First-principles data

With harmonic transition-state theory on optB88-vdW//rev-vdW-DF2, we obtain for the reaction Ru(C2H5)Cp(CO)2* → RuCp(CO)2* + C2H5* on Ru(0001) precovered with 10.1 O per nm² (lateral cell area: 1.59 nm²) (remark: the same calculation in rev-vdW-DF2 missed its lab check on clean surfaces' barriers; may be too fast, as any rise to the separated fragments isn't counted) a log10 of the forward rate constant in s⁻¹ at 200 °C of 7.4, a log10 of the forward rate constant in s⁻¹ at 300 °C of 8.6 and a log10 of the forward rate constant in s⁻¹ at 400 °C of 9.4.
Calculations on the reaction HBr* → Br* + H* on Mo(321) with harmonic transition-state theory on rev-vdW-DF2 (remark: this method missed its lab check on barriers; the saddle is mainly another motion than the bond's breaking) yield a log10 of the forward rate constant in s⁻¹ at 200 °C of 12.2, a log10 of the forward rate constant in s⁻¹ at 300 °C of 12.5, a log10 of the forward rate constant in s⁻¹ at 400 °C of 12.6, a log₁₀(k_−1/s⁻¹), reverse step, per site with θ = 1 for each reacting adsorbate, T = 300 °C of -10.9 and a log10 of the fraction of gas-phase collisions with the surface that lead to reaction at 300 °C of 0.0.